Simulation summary

Compound; Space group; Method; ΔE_f [eV atom⁻¹]
Ra4ZrTi2SnO12; R-3m; HSE06; -2.91